formula & symmetry & functional & density of states at the Fermi energy [per eV per atom] \\
\hline
Sc3CrC4 (scandium chromium carbide) & Immm & r²SCAN & 0.071 \\
intermetallic FeNi4Ir & Cmmm & r²SCAN & 0.57 \\
intermetallic Ti3Pt4 & R-3 & r²SCAN & 0.66 \\
LaZnGe (lanthanum zinc germanide) & P-6m2 & r²SCAN & 0.56 \\
Y2ScAgC & P4/mmm & r²SCAN & 0.69 \\
intermetallic Ga5Al2 & P4/mbm & r²SCAN & 0.34 \\
intermetallic ErCd2 & P6/mmm & r²SCAN & 0.62 \\
Zr2AsTe & P6_3/mmc & r²SCAN & 0.42 \\